Relaxed structures from a DFT study of interstitial Ta in Al7BN8 (Cm)

They can include metastable forms and reference structures, such as a clean host or a free molecule. Learned potentials proposed many of the starting structures, and made any amorphous part.

A periodic cell (Al105B15N120Ta, atomic moments summing to 0.6 μB), relaxed in r2SCAN with forces of up to 0.17 eV/Å left:
241
Lattice="9.7746 -9.1373 5.2844 -9.7746 -9.1373 -5.2844 4.8652 -9.1373 -10.5552" pbc="T T T"
Al 0.054 -22.85 -13.144
Al 0.033 -19.789 -13.127
N -1.879 -19.676 -13.061
N -1.88 -16.875 -13.061
Al 0.033 -16.763 -13.127
Al -4.849 -16.741 -13.129
Al 0.055 -13.702 -13.144
N 0.794 -21.319 -12.288
B -2.455 -18.275 -12.273
N 0.636 -18.276 -12.275
N -4.242 -15.231 -12.276
Al -2.401 -15.227 -12.256
N 0.794 -15.232 -12.288
N 2.956 -21.326 -10.652
N -1.927 -18.275 -10.677
N 2.956 -15.225 -10.651
N -1.915 -12.197 -10.723
Al -0.025 -18.275 -10.557
Al -4.878 -15.221 -10.555
Al -0.01 -12.178 -10.576
N 3.126 -24.342 -10.548
Al 0.11 -21.321 -10.533
Al 4.857 -21.319 -10.537
N 3.117 -18.275 -10.525
N -1.767 -15.232 -10.53
Al 0.11 -15.23 -10.533
Al 4.857 -15.232 -10.537
N 3.126 -12.209 -10.548
N 0.703 -10.686 -9.707
Al 2.564 -10.683 -9.696
N 5.435 -25.895 -9.623
Al 2.473 -22.879 -9.638
N 5.488 -22.809 -9.628
N 0.596 -19.771 -9.636
Al 2.478 -19.765 -9.636
N 5.482 -19.819 -9.625
N 0.595 -16.78 -9.635
Al 2.478 -16.786 -9.636
N -4.29 -16.729 -9.633
Al -2.404 -16.724 -9.642
N 5.482 -16.732 -9.625
N -4.274 -13.725 -9.635
Al -2.393 -13.737 -9.646
N 0.586 -13.674 -9.63
Al 2.474 -13.672 -9.638
N 5.488 -13.742 -9.628
N 5.435 -10.655 -9.622
N -1.58 -10.931 -7.996
Al -5.038 -10.84 -7.972
Al 4.957 -22.855 -7.86
Al 0.057 -19.802 -7.859
Al 9.834 -19.809 -7.853
Al 0.057 -16.748 -7.859
Al 9.833 -16.743 -7.854
Al -4.835 -13.73 -7.862
Al 0.051 -13.74 -7.853
Al 4.958 -13.696 -7.86
N -6.896 -10.927 -7.853
Al 0.292 -10.783 -7.932
N 3.045 -22.967 -7.798
N 7.913 -22.727 -7.803
N 7.915 -19.918 -7.789
Al 4.95 -19.782 -7.847
N 3.03 -19.668 -7.792
N 3.029 -16.882 -7.792
Al 4.95 -16.769 -7.847
N -1.858 -16.643 -7.801
N 7.915 -16.633 -7.789
N -1.865 -13.904 -7.787
N 7.913 -13.824 -7.804
N 3.045 -13.584 -7.798
N 3.001 -10.78 -7.799
Al 4.926 -10.673 -7.844
N 3 -7.495 -7.799
B -3.762 -9.138 -7.122
N 0.649 -21.309 -6.995
Al 2.488 -21.32 -6.991
N 5.699 -21.325 -7.023
B 7.339 -21.332 -6.996
N 10.423 -21.328 -7.005
N 0.809 -18.275 -7.017
B 2.436 -18.275 -6.996
N 5.538 -18.276 -6.969
Al 7.384 -18.276 -6.958
N 10.59 -18.275 -7.019
N -4.073 -15.24 -7.013
B -2.436 -15.243 -7.008
N 0.649 -15.241 -6.995
Al 2.488 -15.231 -6.991
N 5.699 -15.225 -7.023
B 7.339 -15.219 -6.996
N 10.422 -15.223 -7.005
Al -2.4 -12.272 -6.995
N 0.882 -12.251 -6.982
B -7.392 -12.21 -7.047
N -4.252 -12.191 -7.015
B 2.475 -12.243 -6.975
N 5.532 -12.182 -6.991
Al 7.374 -12.187 -6.972
Ta -1.834 -9.138 -7.032
N 0.581 -9.138 -6.983
Al 2.49 -9.138 -6.975
N 5.679 -9.138 -7.008
N 2.951 -18.275 -5.38
N 12.801 -18.275 -5.432
N -1.923 -15.224 -5.399
N 7.859 -15.216 -5.439
N -6.816 -12.184 -5.4
N 3.014 -12.201 -5.393
N 3.014 -6.074 -5.393
N 3.116 -21.333 -5.269
Al 4.992 -21.342 -5.285
Al 0.09 -18.275 -5.269
Al 4.853 -18.275 -5.259
Al 9.918 -18.275 -5.261
Al -0.032 -15.222 -5.284
N 3.116 -15.218 -5.269
Al 4.992 -15.208 -5.285
Al 9.764 -15.235 -5.291
Al -4.918 -12.177 -5.287
N -1.758 -12.159 -5.262
Al 4.897 -12.192 -5.27
Al 5.004 -9.137 -5.251
N -1.758 -6.117 -5.262
N 8.022 -18.275 -5.21
Al 0.13 -12.186 -5.249
N 8.007 -12.182 -5.246
N -6.77 -9.138 -5.16
Al -4.901 -9.138 -5.202
N 3.114 -9.137 -5.247
Al 0.13 -6.09 -5.249
Al 0.185 -9.138 -5.102
N -1.651 -9.138 -4.947
Al 2.417 -19.854 -4.403
N 0.558 -19.825 -4.381
N 5.469 -19.804 -4.374
Al 7.356 -19.812 -4.385
Al -2.391 -16.782 -4.364
N 0.558 -16.725 -4.381
Al 2.416 -16.696 -4.403
N 5.468 -16.746 -4.374
Al 7.356 -16.739 -4.385
N 10.477 -16.727 -4.422
Al 12.338 -16.73 -4.411
N -4.277 -13.668 -4.371
Al -2.398 -13.666 -4.368
N 0.599 -13.735 -4.355
Al 2.482 -13.734 -4.363
N 5.5 -13.688 -4.351
Al 7.38 -13.676 -4.362
N -4.295 -10.677 -4.361
Al 7.371 -10.69 -4.357
N -4.295 -7.6 -4.361
N 0.599 -4.541 -4.355
Al 2.481 -4.541 -4.363
N 10.36 -13.74 -4.346
Al -7.331 -10.653 -4.339
Al -2.407 -10.703 -4.287
N 0.701 -10.699 -4.311
Al 2.557 -10.661 -4.34
N 5.485 -10.684 -4.348
Al -7.331 -7.623 -4.339
Al -2.406 -7.573 -4.287
N 0.7 -7.577 -4.311
Al 2.556 -7.613 -4.341
Al 4.736 -16.572 -2.688
N 8.194 -16.482 -2.711
Al 0.094 -16.766 -2.579
Al 10.066 -16.631 -2.648
N 2.878 -16.486 -2.569
Al 0.051 -13.678 -2.578
Al 4.94 -13.683 -2.577
Al 9.824 -13.673 -2.569
Al 0.073 -10.684 -2.557
Al 4.961 -10.643 -2.561
Al 0.073 -7.592 -2.557
Al 4.962 -7.632 -2.561
Al 0.051 -4.597 -2.577
N -1.834 -16.88 -2.526
N 3.023 -13.791 -2.526
N -1.857 -13.571 -2.527
N 7.909 -13.509 -2.502
N -1.852 -10.824 -2.467
N 7.917 -10.77 -2.517
N 3.056 -10.527 -2.497
N 3.055 -7.748 -2.498
N -1.852 -7.452 -2.466
N -1.857 -4.705 -2.526
N 3.023 -4.485 -2.527
N 4.635 -18.275 -1.866
B 2.382 -15.203 -1.762
N 0.722 -18.275 -1.737
Al 2.619 -18.275 -1.707
Al -2.376 -15.227 -1.717
N 0.773 -15.197 -1.732
N 5.522 -15.222 -1.731
N 10.656 -15.162 -1.698
B 12.249 -15.17 -1.691
Al 7.375 -15.142 -1.71
B -2.43 -12.176 -1.704
N 0.656 -12.185 -1.693
Al 2.495 -12.167 -1.689
N 5.701 -12.173 -1.729
B 7.338 -12.17 -1.723
Al -2.385 -9.138 -1.695
N 0.818 -9.138 -1.733
B 2.465 -9.138 -1.709
N 5.544 -9.138 -1.702
Al 7.378 -9.138 -1.696
B -2.43 -6.1 -1.703
N 0.656 -6.091 -1.693
Al 2.495 -6.108 -1.689
N 0.773 -3.079 -1.732
Al -2.376 -3.049 -1.717
N 2.958 -15.229 -0.116
N 7.851 -12.189 -0.114
N 2.981 -9.138 -0.111
Al 0.059 -18.275 -0.026
Al 0.125 -15.205 0.022
Al 4.857 -15.237 -0.003
N 3.139 -12.18 0.033
Al 5.016 -12.183 0.03
Al 9.743 -12.191 0.001
Al 0.131 -9.138 0.029
Al 4.883 -9.138 0.013
N 7.999 -9.138 0.027
N 3.139 -6.096 0.033
Al 5.016 -6.093 0.03
Al 0.126 -3.071 0.022
Al 2.5 -13.674 0.913
N 5.497 -13.745 0.913
Al 7.377 -13.747 0.917
Al 2.5 -10.69 0.924
N 5.502 -10.637 0.926
Al 7.384 -10.631 0.921
Al 2.499 -7.586 0.924
N 5.501 -7.639 0.926
Al 2.5 -4.602 0.912
Al 9.869 -10.646 2.706
N 7.94 -10.534 2.759
B 7.37 -9.138 3.546

A periodic cell (Al105B15N120Ta, charge +2, atomic moments summing to 0.7 μB), relaxed in r2SCAN with forces of up to 0.11 eV/Å left:
241
Lattice="9.7746 -9.1373 5.2844 -9.7746 -9.1373 -5.2844 4.8652 -9.1373 -10.5552" pbc="T T T"
Al 0.036 -22.846 -13.146
Al 0.036 -19.796 -13.146
N -1.878 -19.693 -13.089
N -1.867 -16.978 -13.079
Al -4.846 -16.78 -13.134
Al 0.051 -16.807 -13.135
N 0.79 -21.321 -12.301
B -2.449 -18.31 -12.301
N 0.649 -18.303 -12.263
Al -2.392 -15.373 -12.276
N -4.242 -15.261 -12.267
N 0.856 -15.304 -12.263
N 2.908 -21.321 -10.668
N -1.936 -18.284 -10.684
N 2.98 -15.258 -10.666
Al -0.047 -18.282 -10.561
Al 4.872 -27.394 -10.549
N 3.149 -24.328 -10.516
Al 0.074 -21.321 -10.547
N 3.149 -18.313 -10.516
Al -4.924 -15.251 -10.544
N -1.775 -15.232 -10.543
Al 0.11 -15.249 -10.529
Al 4.872 -15.248 -10.549
N 3.064 -12.184 -10.55
N -1.885 -12.183 -10.39
Al 0.028 -12.183 -10.449
Al 2.405 -22.876 -9.653
Al 2.405 -19.765 -9.653
N -4.306 -13.727 -9.668
N 5.493 -25.877 -9.621
N 0.556 -19.777 -9.64
N 0.595 -16.797 -9.635
Al 2.476 -16.803 -9.639
N 5.493 -16.764 -9.621
N -4.293 -16.733 -9.644
Al -2.414 -16.736 -9.644
Al -2.427 -13.789 -9.566
N 0.614 -13.712 -9.626
Al 2.492 -13.696 -9.639
N 5.458 -13.734 -9.64
N 0.615 -10.655 -9.626
Al 2.492 -10.671 -9.639
N 5.458 -10.634 -9.64
N 5.507 -22.659 -9.513
N 5.507 -19.982 -9.513
B 6.017 -21.32 -8.627
N 8.144 -23.151 -8.011
N 8.144 -19.489 -8.011
Al 0.036 -19.804 -7.854
Al 0.041 -16.736 -7.859
Al -4.848 -13.692 -7.867
Al 4.928 -13.686 -7.857
Al -4.848 -10.674 -7.867
Al 4.928 -10.681 -7.857
N 2.918 -22.995 -7.808
Al 4.742 -23.007 -7.794
N 2.918 -19.646 -7.808
Al 4.742 -19.634 -7.794
N 3.014 -16.877 -7.798
Al 4.929 -16.723 -7.85
Al 9.826 -16.697 -7.85
N -1.868 -16.624 -7.807
N 7.907 -16.526 -7.794
N -1.867 -13.859 -7.761
N 7.897 -13.811 -7.804
Al 0.054 -13.729 -7.845
N 3.016 -13.58 -7.802
N -6.759 -10.786 -7.814
N 3.016 -10.787 -7.802
Al 0.054 -10.638 -7.845
N -1.867 -10.507 -7.761
N 3.014 -7.49 -7.797
N 5.409 -21.32 -7.163
Ta 7.726 -21.32 -7.16
N 0.624 -21.321 -6.999
Al 2.446 -21.321 -6.977
N 10.213 -21.32 -7.02
N 0.782 -18.26 -7.007
B 2.381 -18.247 -6.989
N 5.533 -18.242 -6.982
N 10.631 -18.2 -6.978
Al 7.383 -18.131 -6.991
N -4.088 -15.225 -7.027
B -2.448 -15.227 -6.988
N 0.639 -15.236 -6.989
Al 2.476 -15.224 -6.982
N 5.682 -15.211 -7.019
B 7.326 -15.194 -7.017
N 10.423 -15.201 -6.978
B -7.341 -12.183 -7.004
N -4.247 -12.183 -7.012
Al -2.406 -12.183 -6.979
N 0.795 -12.183 -7.024
B 2.432 -12.183 -7.003
N 5.517 -12.183 -6.998
Al 7.353 -12.184 -6.983
N 5.682 -9.156 -7.019
N -4.088 -9.141 -7.027
B -2.448 -9.139 -6.987
N 0.639 -9.131 -6.989
Al 2.476 -9.144 -6.982
N 2.95 -18.273 -5.405
N 12.755 -18.246 -5.382
N -1.928 -15.233 -5.39
N 7.838 -15.22 -5.399
N -6.812 -12.183 -5.417
N 2.958 -12.183 -5.413
N -1.928 -9.133 -5.39
N 2.95 -6.093 -5.405
N 3.087 -21.32 -5.257
Al 4.946 -21.32 -5.257
Al 4.85 -18.252 -5.26
N 7.999 -18.272 -5.258
Al -0.028 -15.229 -5.277
N 3.121 -15.229 -5.264
Al 4.996 -15.22 -5.261
Al 9.727 -15.222 -5.276
Al -4.909 -12.184 -5.29
N -1.767 -12.183 -5.257
Al 0.109 -12.183 -5.265
Al 4.859 -12.183 -5.284
N 7.986 -12.183 -5.259
N -6.653 -9.144 -5.27
Al -4.774 -9.144 -5.269
Al -0.028 -9.138 -5.276
N 3.121 -9.137 -5.264
Al 4.996 -9.146 -5.261
Al 0.11 -18.256 -5.249
Al 9.885 -18.255 -5.244
Al 0.11 -6.11 -5.249
N 0.576 -19.816 -4.353
Al 2.455 -19.823 -4.361
N 5.468 -19.776 -4.383
Al -2.404 -16.78 -4.36
N 5.481 -16.77 -4.359
Al 7.361 -16.767 -4.359
Al 2.475 -16.71 -4.37
N 10.37 -16.707 -4.35
Al 12.252 -16.701 -4.354
N -4.289 -13.679 -4.367
Al -2.41 -13.673 -4.373
N 0.601 -13.729 -4.367
Al 2.484 -13.737 -4.382
N 5.478 -13.678 -4.366
Al 7.356 -13.671 -4.367
N 10.33 -13.726 -4.355
N -4.289 -10.688 -4.367
Al -2.409 -10.694 -4.373
N 5.478 -10.688 -4.367
Al 7.356 -10.695 -4.367
Al -7.294 -10.635 -4.378
N 0.601 -10.637 -4.366
Al 2.484 -10.63 -4.382
Al -7.261 -7.652 -4.376
Al 2.475 -7.656 -4.371
N -4.294 -7.591 -4.359
Al -2.405 -7.586 -4.36
N 0.576 -4.551 -4.353
Al 2.455 -4.543 -4.361
Al 7.347 -19.714 -4.281
N 0.6 -16.713 -4.347
N 0.6 -7.653 -4.348
Al -4.634 -4.708 -2.652
Al 9.816 -16.768 -2.574
Al 0.072 -16.75 -2.572
Al 4.94 -16.742 -2.583
Al 0.064 -13.693 -2.602
Al 4.952 -13.719 -2.592
Al 9.81 -13.7 -2.57
Al 0.065 -10.675 -2.602
Al 4.952 -10.647 -2.593
Al 0.072 -7.617 -2.572
Al 4.94 -7.624 -2.584
Al 0.041 -4.58 -2.571
N -1.839 -16.856 -2.51
N 7.907 -16.88 -2.522
N 3.02 -16.628 -2.535
N 3.03 -13.832 -2.54
N -1.852 -13.567 -2.524
N 7.906 -13.584 -2.524
N -1.852 -10.799 -2.524
N 7.906 -10.783 -2.524
N 3.03 -10.534 -2.54
N 3.02 -7.738 -2.535
N -1.839 -7.51 -2.51
N -1.899 -4.687 -2.52
N 3.015 -4.443 -2.529
B -2.465 -12.183 -1.752
N 5.716 -12.183 -1.77
N 0.642 -18.27 -1.716
Al 2.485 -18.276 -1.712
B 12.156 -15.257 -1.704
Al -2.378 -15.208 -1.699
N 0.815 -15.2 -1.718
B 2.462 -15.232 -1.739
N 5.536 -15.234 -1.733
Al 7.375 -15.234 -1.706
N 10.556 -15.243 -1.723
N 0.663 -12.184 -1.715
Al 2.518 -12.183 -1.731
B 7.335 -12.183 -1.748
Al -2.377 -9.159 -1.699
N 0.815 -9.166 -1.718
B 2.462 -9.134 -1.739
N 5.535 -9.132 -1.733
Al 7.374 -9.132 -1.706
B -2.417 -6.157 -1.69
N 0.642 -6.097 -1.716
Al 2.485 -6.091 -1.712
Al -2.446 -3.046 -1.712
N 0.797 -3.046 -1.738
N 2.974 -15.242 -0.181
N 2.974 -9.124 -0.181
Al -0.118 -12.184 -0.092
N 7.879 -12.183 -0.14
N 8.02 -15.251 0.018
Al 0.153 -15.208 0.033
Al 4.892 -15.238 -0.021
N 3.208 -12.183 -0.021
Al 5.091 -12.183 -0.013
Al 9.76 -12.183 0.004
Al 0.153 -9.159 0.034
Al 4.893 -9.129 -0.021
N 8.02 -9.115 0.018
N 3.121 -6.085 0.014
Al 5.001 -6.086 0.015
Al 0.1 -3.047 0.013
Al 2.591 -13.704 0.844
Al 2.591 -10.661 0.844
N 5.57 -13.741 0.858
Al 7.431 -13.739 0.877
N 5.571 -10.625 0.859
Al 7.431 -10.627 0.877
Al 2.514 -7.577 0.908
N 5.48 -7.638 0.926
Al 2.481 -4.594 0.906
Al 5.141 -10.521 2.632
Al 9.816 -10.65 2.714
N 7.877 -10.542 2.765
B 7.357 -9.072 3.594

A periodic cell (Al105B15N120Ta, charge +4, atomic moments summing to 0.6 μB), relaxed in r2SCAN with forces of up to 0.15 eV/Å left:
241
Lattice="9.7746 -9.1373 5.2844 -9.7746 -9.1373 -5.2844 4.8652 -9.1373 -10.5552" pbc="T T T"
Al 0.032 -22.843 -13.15
Al 0.032 -19.799 -13.15
N -1.883 -19.688 -13.093
N -1.863 -16.966 -13.092
Al -4.847 -16.792 -13.133
Al 0.054 -16.823 -13.139
N 0.789 -21.321 -12.306
B -2.451 -18.324 -12.301
N 0.647 -18.31 -12.262
Al -2.397 -15.401 -12.251
N -4.237 -15.27 -12.262
N 0.828 -15.308 -12.263
N 2.909 -21.321 -10.668
N -1.938 -18.284 -10.689
N 2.965 -15.265 -10.671
Al 4.862 -27.399 -10.555
Al 0.072 -21.321 -10.551
Al -0.05 -18.29 -10.561
Al 4.861 -15.242 -10.555
N 3.153 -24.316 -10.513
N 3.152 -18.325 -10.513
Al -4.928 -15.255 -10.538
Al 0.114 -15.263 -10.518
N -1.772 -15.234 -10.538
N 3.052 -12.183 -10.543
N -1.867 -12.183 -10.423
Al 0.076 -12.183 -10.417
N -4.293 -13.724 -9.672
N 5.49 -25.88 -9.621
Al 2.401 -22.868 -9.65
N 0.556 -19.781 -9.637
Al 2.4 -19.774 -9.65
N 0.595 -16.808 -9.633
Al 2.473 -16.812 -9.636
N 5.49 -16.761 -9.621
N -4.291 -16.731 -9.645
Al -2.413 -16.748 -9.639
Al -2.42 -13.809 -9.552
N 0.613 -13.724 -9.618
Al 2.496 -13.703 -9.631
N 5.449 -13.735 -9.643
Al 2.496 -10.663 -9.631
N 0.613 -10.643 -9.618
N 5.449 -10.633 -9.643
N 5.542 -22.627 -9.507
N 5.542 -20.015 -9.507
B 5.863 -21.321 -8.729
N 8.074 -23.058 -7.961
N 8.074 -19.585 -7.96
Al 0.029 -19.806 -7.855
Al 0.043 -16.742 -7.857
Al 9.829 -16.682 -7.855
Al -4.85 -13.695 -7.863
Al 4.926 -13.683 -7.858
Al -4.85 -10.671 -7.863
Al 4.926 -10.683 -7.858
N 2.938 -22.968 -7.811
Al 4.746 -23.039 -7.796
N 2.938 -19.672 -7.811
Al 4.746 -19.602 -7.796
N 3.015 -16.885 -7.794
Al 4.927 -16.712 -7.849
N -1.866 -16.624 -7.807
N 7.912 -16.539 -7.807
N -1.862 -13.852 -7.763
N 7.892 -13.817 -7.809
Al 0.061 -13.73 -7.833
N 3.015 -13.582 -7.799
N -6.76 -10.788 -7.826
N 3.015 -10.784 -7.799
Al 0.06 -10.636 -7.833
N -1.862 -10.514 -7.763
N 3.015 -7.481 -7.793
N 5.55 -21.321 -7.205
Ta 7.734 -21.321 -7.111
N 0.611 -21.321 -6.994
Al 2.427 -21.32 -6.982
N 10.17 -21.321 -7
N 0.788 -18.266 -7.006
B 2.379 -18.228 -6.978
N 5.538 -18.233 -6.978
N 10.603 -18.196 -6.979
Al 7.378 -18.103 -6.967
N -4.087 -15.224 -7.031
B -2.447 -15.23 -6.985
N 0.642 -15.242 -6.991
Al 2.477 -15.224 -6.98
N 5.684 -15.209 -7.02
B 7.323 -15.18 -7.017
N 10.422 -15.195 -6.977
B -7.35 -12.183 -7.01
N -4.248 -12.183 -7.017
Al -2.406 -12.183 -6.971
N 0.798 -12.183 -7.024
B 2.433 -12.183 -6.997
N 5.515 -12.183 -6.999
Al 7.349 -12.184 -6.987
N 5.684 -9.158 -7.02
N -4.087 -9.142 -7.031
B -2.446 -9.136 -6.985
N 0.642 -9.125 -6.99
Al 2.478 -9.143 -6.98
N 2.95 -18.276 -5.407
N 12.74 -18.239 -5.386
N -1.928 -15.228 -5.396
N 7.837 -15.219 -5.405
N -6.817 -12.183 -5.43
N 2.958 -12.183 -5.411
N -1.928 -9.138 -5.396
N 2.949 -6.09 -5.407
N 3.09 -21.32 -5.269
Al 0.099 -18.26 -5.252
N 8.003 -18.27 -5.253
Al 4.846 -18.248 -5.254
Al -0.028 -15.231 -5.281
N 3.121 -15.236 -5.263
Al 4.995 -15.219 -5.261
Al 9.725 -15.215 -5.277
Al -4.914 -12.184 -5.294
N -1.765 -12.183 -5.256
Al 0.112 -12.183 -5.266
Al 4.858 -12.183 -5.285
N 7.986 -12.183 -5.265
N -6.655 -9.156 -5.28
Al -4.775 -9.154 -5.273
Al -0.028 -9.136 -5.281
N 3.121 -9.13 -5.262
Al 4.995 -9.147 -5.261
Al 0.099 -6.106 -5.252
Al 4.929 -21.32 -5.212
Al 9.889 -18.24 -5.234
N 0.565 -19.819 -4.356
Al 2.441 -19.822 -4.366
N 5.482 -19.779 -4.387
Al -2.403 -16.77 -4.364
N 5.484 -16.772 -4.36
Al 7.362 -16.756 -4.354
N 0.592 -16.719 -4.351
Al 2.467 -16.711 -4.371
Al 12.249 -16.692 -4.351
N -4.29 -13.674 -4.369
Al -2.412 -13.671 -4.375
N 0.603 -13.733 -4.375
Al 2.485 -13.739 -4.387
N 5.477 -13.678 -4.37
Al 7.353 -13.668 -4.371
N 10.331 -13.724 -4.352
N -4.29 -10.693 -4.369
Al -2.411 -10.696 -4.374
N 5.477 -10.687 -4.37
Al 7.353 -10.699 -4.371
Al -7.301 -10.642 -4.385
N 0.603 -10.633 -4.375
Al 2.485 -10.627 -4.387
Al -7.265 -7.679 -4.381
Al 2.467 -7.656 -4.371
N -4.291 -7.603 -4.36
Al -2.404 -7.596 -4.364
N 0.592 -7.648 -4.351
N 0.564 -4.547 -4.356
Al 2.441 -4.544 -4.365
Al 7.355 -19.695 -4.267
N 10.371 -16.696 -4.348
Al 0.062 -16.756 -2.579
Al 9.818 -16.762 -2.572
Al 4.938 -16.744 -2.587
Al 0.065 -13.697 -2.619
Al 4.954 -13.722 -2.599
Al 9.804 -13.697 -2.571
Al 0.065 -10.669 -2.619
Al 4.953 -10.643 -2.6
Al 0.062 -7.61 -2.579
Al 4.938 -7.622 -2.587
Al -4.615 -4.702 -2.642
Al 0.029 -4.578 -2.575
N -1.852 -16.86 -2.507
N 7.909 -16.88 -2.522
N 3.016 -16.627 -2.535
N 3.032 -13.84 -2.534
N -1.85 -13.565 -2.525
N 7.9 -13.58 -2.525
N -1.85 -10.802 -2.525
N 7.9 -10.786 -2.525
N 3.032 -10.526 -2.534
N 3.015 -7.74 -2.535
N -1.852 -7.507 -2.507
N -1.927 -4.685 -2.526
N 3.014 -4.441 -2.541
B 2.465 -15.247 -1.76
B -2.474 -12.184 -1.768
N 5.705 -12.183 -1.773
B 7.329 -12.183 -1.755
B 2.464 -9.119 -1.759
N 0.632 -18.274 -1.721
Al 2.477 -18.281 -1.718
B 12.154 -15.276 -1.692
Al -2.381 -15.202 -1.699
N 0.816 -15.204 -1.726
N 5.536 -15.237 -1.737
Al 7.374 -15.233 -1.712
N 10.562 -15.237 -1.721
N 0.669 -12.183 -1.74
Al 2.52 -12.183 -1.749
Al -2.382 -9.166 -1.699
N 0.816 -9.162 -1.725
N 5.535 -9.129 -1.737
Al 7.373 -9.133 -1.712
B -2.429 -6.171 -1.69
N 0.632 -6.093 -1.72
Al 2.476 -6.085 -1.718
Al -2.433 -3.046 -1.707
N 0.781 -3.046 -1.743
N 2.981 -15.269 -0.174
Al -0.137 -12.184 -0.15
N 2.981 -9.098 -0.174
N 7.85 -12.183 -0.134
Al 4.905 -15.264 -0.03
N 8.007 -15.252 0.018
Al 0.142 -15.239 0.006
N 3.185 -12.183 -0.004
Al 5.087 -12.183 -0.023
Al 9.738 -12.183 0.004
Al 0.141 -9.128 0.007
Al 4.904 -9.102 -0.03
N 8.007 -9.114 0.018
N 3.12 -6.073 0.004
Al 5 -6.076 0.012
Al 0.096 -3.046 0.012
Al 2.632 -13.74 0.794
Al 2.632 -10.626 0.794
N 5.529 -13.746 0.865
Al 7.411 -13.743 0.871
N 5.529 -10.62 0.865
Al 7.411 -10.623 0.871
Al 2.51 -7.551 0.903
N 5.484 -7.626 0.925
Al 2.474 -4.587 0.9
Al 5.16 -10.527 2.642
Al 9.805 -10.651 2.71
N 7.848 -10.544 2.758
B 7.346 -9.059 3.594

A periodic cell (Al42B6N48Ta, charge +1, atomic moments summing to 1.3 μB), relaxed in r2SCAN with forces of up to 0.42 eV/Å left:
97
Lattice="9.7657 0 0.0055 4.8829 -9.1373 0.0027 -0.0177 0 -10.5579" pbc="T T T"
Al 4.874 -9.105 -10.521
N 7.996 -9.127 -10.514
Al 9.876 -9.13 -10.496
Al 4.857 -3.029 -10.514
N 7.97 -3.031 -10.506
Al 9.867 -3.018 -10.5
Al 4.806 -6.064 -10.389
Al 9.816 -6.076 -10.439
N 12.747 -6.071 -10.444
N 7.945 -6.009 -10.202
N 5.469 -7.599 -9.603
N 10.363 -7.609 -9.581
Al 12.221 -7.595 -9.574
Al 2.446 -4.55 -9.577
N 5.475 -4.527 -9.582
N 10.358 -4.534 -9.574
Al 2.482 -1.499 -9.616
N 5.489 -1.537 -9.608
Al 7.364 -1.507 -9.602
N 10.366 -1.471 -9.615
Al 7.356 -7.663 -9.54
Al 7.356 -4.414 -9.409
Al 4.946 -7.589 -7.81
Al 9.822 -7.623 -7.81
N 12.8 -7.466 -7.755
N 3.025 -4.677 -7.759
Al 4.928 -4.553 -7.792
Al 9.84 -4.521 -7.795
N 7.914 -1.62 -7.779
Al 4.947 -1.498 -7.832
Al 9.827 -1.509 -7.835
N 3.034 -1.402 -7.809
N 7.907 -7.756 -7.735
N 7.925 -4.371 -7.657
N 5.692 -9.125 -7
N 10.425 -9.132 -6.967
Al 12.26 -9.119 -6.955
N 5.548 -6.07 -6.959
Al 7.386 -6.075 -6.95
N 10.579 -6.073 -6.997
B 12.221 -6.074 -6.974
Al 2.495 -3.019 -6.958
N 5.696 -3.019 -6.976
N 10.425 -3.004 -6.959
B 2.461 -0.024 -6.999
B 7.341 -2.999 -6.929
N 2.97 -0.06 -5.492
N 12.771 -6.062 -5.386
N 7.846 -2.972 -5.389
Al 9.754 -9.12 -5.258
Al 9.749 -3.01 -5.255
N 12.913 -9.119 -5.241
Al 4.891 -6.064 -5.243
N 8.013 -6.086 -5.208
Al 9.899 -6.077 -5.244
N 3.141 -3.036 -5.238
Al 5.007 -3.012 -5.229
Al 0.122 -0.002 -5.248
Al 7.352 -7.676 -4.538
N 10.455 -7.612 -4.405
Al 12.302 -7.612 -4.391
Al 2.469 -4.526 -4.393
Al 7.379 -4.522 -4.401
N 10.379 -4.523 -4.378
N 5.493 -7.585 -4.326
N 5.488 -4.563 -4.303
Al 2.496 -1.558 -4.348
N 5.478 -1.466 -4.311
N 10.381 -1.53 -4.32
Al 7.363 -1.437 -4.338
N 8.267 -8.315 -2.955
N 8.052 -4.227 -2.669
Al 10.09 -7.691 -2.616
Al 4.889 -7.608 -2.554
Al 9.923 -4.497 -2.594
Al 4.759 -4.443 -2.593
Al 9.835 -1.477 -2.556
N 12.731 -7.709 -2.499
N 2.905 -4.434 -2.518
N 3.021 -1.798 -2.478
Al 4.922 -1.508 -2.546
N 7.939 -1.251 -2.497
B 7.792 -7.201 -2.346
N 5.551 -9.099 -1.693
B 12.24 -9.11 -1.684
N 10.347 -6.084 -1.685
Al 12.246 -6.069 -1.653
N 5.242 -5.992 -1.657
B 2.422 -3.059 -1.711
N 5.543 -3.038 -1.686
N 10.579 -2.999 -1.685
Al 7.377 -2.79 -1.683
Al 2.481 -0.226 -1.657
N 5.757 -0.035 -1.668
Ta 7.191 -5.564 -1.437
N 12.772 -9.108 -0.077
N 2.985 -3.051 -0.087
